Simulation summary

Vacancy-mediated chromium diffusion in V2N [P-31m] (on V's site, paired with a vacancy of V) was studied in r2SCAN (remark: not checked against measurements), where its solute-vacancy binding energy (positive if they attract) equals 0.16 eV.
Vacancy-mediated aluminum diffusion in HfC [Fm-3m] (on Hf's site, paired with a vacancy of Hf) was studied in PBEsol on r2SCAN geometries (remark: not checked against measurements), where its solute-vacancy binding energy (positive if they attract) equals 1.26 eV.
Within PBEsol on r2SCAN geometries, vacancy-mediated molybdenum diffusion in V2AlC [P6_3/mmc] (on Al's site, paired with a vacancy of Al) (remark: not checked against measurements) is found to have a solute-vacancy binding energy (positive if they attract) of -0.03 eV.
Vacancy-mediated cadmium diffusion in AuAl2 [Fm-3m] (on Al's site, paired with a vacancy of Al) was studied in PBEsol on r2SCAN geometries (remark: not checked against measurements), where its solute-vacancy binding energy (positive if they attract) equals 0.05 eV.